BiNbSe4, sheet, +1.5% uniaxial strain in its plane, at right angles to a shortest lattice vector by DFT (PBE) => E<sub>vac</sub> − E<sub>F</sub> 5.76 eV
In in Fm-3m by DFT (PBE) => density of states N(E) averaged over approximately E<sub>F</sub> ± 0.2 eV 0.478 states/eV per atom, avg. Fermi velocity v<sub>F</sub> 13.81 10⁵ m/s, G<sub>VRH</sub> 3.03 GPa, polycrystalline Young's modulus (Hill) 8.82 GPa, elastic stiffness coefficient c<sub>11</sub> 35.89 GPa, elastic stiffness coefficient c<sub>12</sub> 35.06 GPa [measured: In (A6, I4/mmm): shear modulus 3.68 GPa; In (I4/mmm): Young's modulus 11 GPa (293 K)]
tetragonal CrWN<sub>2</sub> in P4/mmm, no. 123 by MACE-MPA-0 (machine-learned potential) => formation energy per atom -0.19 eV/atom
monoclinic Cu<sub>2</sub>InAlO<sub>4</sub> in P2/m, no. 10, -2.4% equibiaxial strain in (001) by DFT-LDA => calculated electronic band gap 0.96 eV